Simulation summary

[DFT-PBEsol] ordered CoNiSi0.5Ge1.5 (Pm), -1% strain applied along the [010] axis: unit cell dimension a = 5.308 Å, lattice parameter b = 3.220 Å, c-axis lattice parameter = 5.877 Å, density ρ = 7.955 g/cc, average distance from each atom to its closest neighbor = 2.299 Å, shortest bond length from Ni to its first coordination sphere = 2.281 Å
[bond-order (force field)] ordered CdSe0.5Te0.5 (P3m1), +1.5% biaxial strain parallel to (0001): volume = 31.2 Å³/atom
[rigid-ion Morse (force field)] cubic SrTiO3, +2% uniaxial deformation along [110], cell otherwise fixed: lowest ω_opt(Γ) (< 0 if imaginary) = 154.0 1/cm
[PBE+D3(BJ)] ordered W0.5Mo0.5S1.5Se0.5 (P3m1), -1% biaxial strain parallel to (0001) (remark: without LO-TO splitting): highest Γ-point phonon frequency = 446 1/cm
[PBE+U] CuCo2As2O8 (P1): unit cell dimension a = 5.129 Å, lattice parameter b = 5.431 Å, c-axis lattice parameter = 6.775 Å
[PBE+D3(BJ)] ScInSiS (P3m1): bulk modulus B0 = 54 GPa
[r2SCAN+rVV10] anti-Ruddlesden-Popper Sr4Sb2O (I4/mmm): electron effective mass m* = 0.24 mₑ
[DFT-PBE] Lu4AlNbO10 (Cc), -3.6% biaxial strain parallel to (100): E(ε) − E(0) = 10.85 meV atom⁻¹, avg. in-plane stress (+ = tension) = -0.476 GPa